Simulation summary

When a Si vacancy (V_Si) in quartz (SiO2) (P3221, no. 154) (ground-state configuration in each charge state) is calculated with HSE06 (remark: depends on the cell's size; not checked against measurements), the lowest principal value of the elastic dipole (positive if it expands the crystal) (charge 0) is -25.3 eV, the middle principal value of the elastic dipole (positive if it expands the crystal) (charge 0) is -1.9 eV and the highest principal value of the elastic dipole (positive if it expands the crystal) (charge 0) is 12.4 eV.
When an In atom (bonded to 5 O; to 4 O without the defect; 3.65 Å from the defect) at an O vacancy holding one H (charge -1; as H on metal; the missing O was bonded to 1 In, 1 Ga and 1 Zn; nearest metals Zn at 1.6 Å, Ga at 2.1 Å, In at 2.7 Å, In at 3.6 Å and In at 3.7 Å) in a-InGaZnO4 (low density, 5.24 g/cc) is calculated with r2SCAN (remark: not checked against measurements; a learned potential made the glass; metals trap two of the electrons, and in HSE06 such forms are almost never as stable as charge +1; includes a lasting rearrangement of the glass; without the cell's charged background, about 0.2 eV higher per unit of positive charge; with the core hole its sign may differ), the initial-state In 1s binding-energy shift (relative to its element's mean in the defect-free film) is 0.36 eV and the initial-state In 1s binding-energy shift (relative to the same atom without the defect) is -0.43 eV.
We ran rev-vdW-DF2//r2SCAN+rVV10 on the etch step ClF3(g) → ClF (near the surface, with no covalent bond to it) + 2 F (each on 1 Si) (ClF3 breaking its Cl-F bond) on unpassivated (100) surface of silicon with p(2×2)-ordered asymmetric dimers (A_cell = 1.18 nm²) (remark: not checked against measurements) and found that its reaction energy (from the separated reactants to the product) is -7.57 eV.
We ran r2SCAN+rVV10 on Mo(CO)6 adsorbed on fluorinated monoclinic HfO2(001) with 7.6 bridging F per nm² (coverage 0.95 × 10¹⁴ cm⁻², molecular state) (remark: one of several forms of this termination; the surface is metastable, as it has a lower form) and found that its net Bader charge on the adsorbate is 0.04 e and its vacuum level shift on adsorption is -0.88 eV.
We ran ωB97M-V//ωB97X-D3(BJ) on loss of F⁻ from gaseous MoHF3⁻ to give MoHF2 (remark: not checked against measurements) and found that its dissociation energy at 0 K is 3.33 eV.
When a C atom (bonded to 3 F and C) of intact adsorbed CF3COOH on O-precovered Ru(0001) (0.25 ML, hcp sites, 2×2) (surface concentration Γ = 0.99 nm⁻²) is calculated with RPBE ΔSCF on r2SCAN+rVV10 geometries (remark: its lab check passed, but had no case like this), the core-level C 1s binding energy (from the Fermi level, calibrated to one measured line) is 291.87 eV.